First-principles data

| Compound | Case | Method | Remark | Transition-state interatomic distance of the Si–Ge bond made in the reaction [Å] | Transition-state interatomic distance of the Cl–Ge bond made in the reaction [Å] | R(Si-Cl) in the transition-state geometry, bond broken [Å] | Lower bound on the magnitude of the imaginary frequency at the transition state [cm⁻¹] |
|---|---|---|---|---|---|---|---|
| H-terminated Si$_{0.5}$Ge$_{0.5}$(001)-(2×1) apart from the reaction site, pseudomorphically strained to Si (−2.0%) | reaction SiH2Cl2(g) → SiH2Cl* + Cl* (dissociative adsorption) at the two atoms of one dimer (bare Ge and bare Ge), 2.36 nm² cell | r2SCAN+rVV10 | one random arrangement of the alloy | 2.64 | 2.39 | 2.34 | 97 |